compound	case	method	quadrupole coupling eQVzz/h of ⁶⁹Ga [MHz]	net spin on the atom (in its Voronoi cell) [electrons]
wurtzite GaN	substitutional nickel on the gallium site (NiGa), charge -1, spin 1, about C1 symmetry, nucleus: Ga with 4 N at 1.91 to 1.96 Å, 3.13 Å from the atom with the most spin	PBEsol on HSE06 geometries	-9.64	0.004